Calculated properties

formula  system  method  remark  result
clean CoSi2(111) with the surface stacking sequence Si/Co/Si  surface Co atom (bonded to 7 Si, and to Ga of the adsorbate; 0.6 Å below the adsorbate-free surface's top heavy atom) beside reacted GaCl3 (split into Cl2Ga (on Co and Si) and Cl (on Co and Si)), adsorbed at a surface density of 0.91 × 10¹⁴ per cm²  r2SCAN ΔSCF on r2SCAN+rVV10 geometries  its lab check passed, but had no case like this; its calibration, in a metal, may not carry over; other products may be lower  Co 2p3/2 BE (vs. EF, one-point calibration to experiment) 778.50 eV
bare Co(0001) slab  surface Co atom (bonded to 9 Co, and to F of the adsorbate; 0.1 Å above the adsorbate-free surface's top heavy atom; one of 3 alike) beside adsorbed atomic F, adsorbed at a surface density of 1.19 × 10¹⁴ per cm²  RPBE ΔSCF on r2SCAN+rVV10 geometries  its lab check passed, but had no case like this; its calibration, in a metal, may not carry over; about the mean of a spin-split line  Co 2p3/2 BE (vs. EF, one-point calibration to experiment) 778.11 eV
bare m-HfO2(-111) surface  Co atom (bonded to 7 C, and to Hf of the surface) of intact adsorbed CoCp(CO)2, adsorbed at a surface density of 0.76 × 10¹⁴ per cm²  HSE06 ΔSCF on r2SCAN+rVV10 geometries  its lab check passed, but had no case like this; its calibration, in a metal, may not carry over; less sure for a transition metal in a compound  Co 2p3/2 core-level binding energy (CLBE, from the surface's pre-adsorption vacuum level, aligned to one measured peak) 785.37 eV